First-principles data

Crystal; Theory; C–O bond length in the adsorbate [Å]
Ir(CH2CHCH2)(CO) on Ir(100); rev-vdW-DF2; 1.16